Calculated properties

When cubic intermetallic HfRhCo4 (F-43m) is calculated with PBEsol, the K0 is 226 GPa.
We ran SevenNet-0+D3(BJ) (machine-learned potential) on KRbTiF4Cl2 (Cm) and found that its K0 is 20 GPa.
We ran MACE-MPA-0 (machine-learned potential) on Na2CdGeS4 (I-42m) and found that its K0 is 34 GPa.
We ran SevenNet-0 (machine-learned potential) on cubic Ba4C3F (Pm-3m) (remark: doubtful: the cell is unstable against strain in DFT) and found that its K0 is 46 GPa.
When BaSr3Mg2Sb2As2 (Cm) is calculated with MACE-MPA-0 (machine-learned potential), the K0 is 33 GPa.
We ran PET-OMat-S (machine-learned potential) on HfRu2Cd (P4/mmm) and found that its K0 is 175 GPa.
We ran PET-OMat-S (machine-learned potential) on tetragonal zinc lead arsenide ZnPbAs2 (I-42d) and found that its K0 is 46 GPa.
When monoclinic SnCdAg2SSe3 (Cm) is calculated with PBEsol, the K0 is 55 GPa.